optB86b-vdW gives thallium antimony sulfide (TlSbS2) in C2/c a formation energy of -0.36 eV/atom.
rev-vdW-DF2 predicts that PdGeS3 in C2/m has a volume of 21.5 Å³/atom.
r²SCAN+rVV10 gives Na3ScBr6 in C2 a density of 3.44 g/cm³, an energy above competing phases of 14 meV/atom and a cohesive energy of 3.50 eV/atom.
DFT (r2SCAN) gives tin monoxide (SnO) in P21/c a formation energy of -1.36 eV/atom. Experiment gives SnO (P4/nmm) a formation enthalpy of -68.4 kcal/mol (single crystal, 298 K).